{"compound": "AlGa2B3N3P3", "space_group": "P-62m, #189", "method": "r²SCAN+rVV10", "excess enthalpy over a mechanical mixture of P-6m2 AlBNP and P-6m2 GaBNP [meV per atom]": -1.367}